Simulation summary

When Sb3AsTe6 in No. 11 is calculated with r2SCAN+D4, the formation energy is -0.06 eV per atom.
We ran r2SCAN on Al3Ba3N5 in No. 2 and found that its formation energy is -1.17 eV per atom.